Simulation summary

At the PBEsol level, the band of the bend of OH bonded to Si (mixed with the Si-O stretch of OH bonded to Si; the 2nd highest in wavenumber of 3 such; one mode per cell) at the reacting site before the step Sn-O-H* + HfCl4 → Sn-O-HfCl3* + HCl (earlier: SnCl4 binds at O-H and loses Cl as HCl, then H2O replaces the grafted group's Cl with OH, releasing HCl (three times)) on (101)-oriented alpha-cristobalite SiO₂ with 4.9 Q3 Si-OH surface sites per nm² (supercell cross-section 1.6 nm²) (remark: such values missed their lab check in r2SCAN+rVV10) shows a harm. freq. of 994 cm^-1.